Task: estimate the rev-vdW-DF2 result for Ti(N(CH3)2)Cl2 adsorbed on Al-terminated γ-TiAl(110).
Answer: shortest bond from adsorbate Ti to surface Ti 2.77 Å, shortest bond from adsorbate Ti to surface Al 2.80 Å, shortest bond from adsorbate N to surface Al 1.99 Å, shortest bond from adsorbate Cl to surface Al 2.46 Å, Ti-N bond length within the adsorbate 2.10 Å and C-N bond length within the adsorbate 1.48 Å